r2SCAN gives LiCuAl4 (I4/mmm) an electrical resistivity of a square nanowire 8 nm wide at 300 K (r2SCAN) of 17.0 μΩ cm.